Computed values

an O vacancy with added N near the interface of amorphous Al2O3 on amorphous InGaZn4O7, 5.2 Å into the amorphous Al2O3 from interface 1 / r2SCAN (remark: one site in one model; shallow levels aren't counted) / equilibrium charge state for EF = E_VBM of a-InGaZn4O7: 1 e / stable charge state at the CBM of amorphous InGaZn4O7: -1 e
O vacancy whose neighbors include 2 N in place of 2 O, near the interface of a-HfO2 on a-InGaZn4O7, in the amorphous InGaZn4O7, 0.6 Å away from interface 1 / HISS (remark: one site in one model; shallow levels aren't counted; the defect moves or rebonds away from this site; includes a wider rearrangement of the stack) / equilibrium charge state for EF = E_VBM of a-InGaZn4O7: 4 e / stable charge state at the CBM of amorphous InGaZn4O7: 0.00 e